Calculations on Na2CdOTe in P4/mmm, tetragonal with vdW-DF2 yield a reflectance at 589 nm of 27.56 %, a refractive index at 589 nm of 2.872, an extinction coefficient at 589 nm of 0.932, a refractive index at 193 nm of 1.504 and an extinction coefficient at 193 nm of 1.311.